Computed values

Q: What does PET-OMAD-S (machine-learned potential) give for La2Lu2Te2SeS in P2/m?
A: The bulk modulus B$_0$ is 60 GPa.